First-principles data

Within DFT (PBEsol), BaPb3O4 (I4mm) (+1.5% uniaxial strain along [100]) is found to have an E_strained − E_unstrained of 1.121 meV/atom and an applied uniaxial stress (σ > 0 for tension) of 1.179 GPa.

Within r2SCAN+D3(BJ)-ATM, SrCa₃O₄ (strontium calcium oxide) (Pm3̄m, no. 221) ((001) in-plane biaxial strain of +1%) is found to have an E_strained − E_unstrained of 2.202 meV/atom and a mean biaxial stress (tension positive) of 2.357 GPa.

Within DFT (PBEsol), FrLuSe2 (R-3m) (+0.8% biaxial strain in the (10-10) plane) is found to have an E_strained − E_unstrained of 1.018 meV/atom and a mean biaxial stress (tension positive) of 0.658 GPa.

full-Heusler TiRu₂Ge (strained +1.8% in shear between [110] and [001]) was studied in hybrid DFT (HSE06), where its E_strained − E_unstrained equals 1.983 meV/atom and its shearing stress (τ) equals 2.596 GPa.

Ca₃SeC₃ (P6̄m2, no. 187) (-2.25% [0001] uniaxial strain, lateral dimensions fixed) was studied in SevenNet-l3i5 (machine-learned potential), where its E_strained − E_unstrained equals 3.447 meV/atom and its applied uniaxial stress (σ > 0 for tension) equals -2.575 GPa.

Within SOGGA, Al3P2Sb (I-4m2) (-1% biaxial strain in the (001) plane) is found to have an E_strained − E_unstrained of 1.563 meV/atom and a mean biaxial stress (tension positive) of -1.077 GPa.

Within DFT (PBEsol), C (Fd3̄m, no. 227) ((110) in-plane biaxial strain of +2.4%) is found to have an E_strained − E_unstrained of 23.14 meV/atom and a mean biaxial stress (tension positive) of 27.28 GPa.

Within rev-vdW-DF2, RbTlCuAuI₄ (C2, no. 5) (+1% axial strain in the [100] direction) is found to have an E_strained − E_unstrained of 0.286 meV/atom and an applied uniaxial stress (σ > 0 for tension) of 0.247 GPa.

Within DFT (PBEsol), zinc-blende CdSe (F-43m) (-1.5% uniaxial strain along [110]) is found to have an E_strained − E_unstrained of 0.884 meV/atom and an applied uniaxial stress (σ > 0 for tension) of -0.672 GPa.

Be₄Te₃Se (Amm2, no. 38) ((010) in-plane biaxial strain of +2%) was studied in PET-MAD-S 1.6+D3(BJ) (machine-learned potential), where its E_strained − E_unstrained equals 5.257 meV/atom and its mean biaxial stress (tension positive) equals 1.868 GPa.

Within DFT (LDA), Hg₅Se₂Te₃ (R3m, no. 160) (+1.5% [11̄00] uniaxial strain, lateral dimensions fixed) is found to have an E_strained − E_unstrained of 1.536 meV/atom and an applied uniaxial stress (σ > 0 for tension) of 1.050 GPa.

Within DFT (LDA), ZnTe (zinc telluride) ((111) in-plane biaxial strain of +2.25%) is found to have an E_strained − E_unstrained of 9.310 meV/atom and a mean biaxial stress (tension positive) of 2.423 GPa.

Within hybrid DFT (HSE06), Au₂Cu₂SnSb (gold copper tin antimonide) (I4mm, no. 107) ((001) in-plane biaxial strain of +2%) (remark: doubtful) is found to have an E_strained − E_unstrained of 4.988 meV/atom.

Within DFT (LDA), Sc₃Pd₂Ni intermetallic (P4/mmm, no. 123) (-3% axial strain in the [110] direction) (remark: doubtful) is found to have an E_strained − E_unstrained of 5.742 meV/atom.

Cu2Al3 (P-3m1) (+2% uniaxial strain along [11-20], other dimensions held) was studied in EAM (force field), where its E_strained − E_unstrained equals 6.531 meV/atom and its applied uniaxial stress (σ > 0 for tension) equals 7.538 GPa.

SiSn (P-6m2) (-0.8% biaxial strain in the (0001) plane) was studied in DFT (PBEsol), where its E_strained − E_unstrained equals 1.703 meV/atom and its mean biaxial stress (tension positive) equals -1.221 GPa.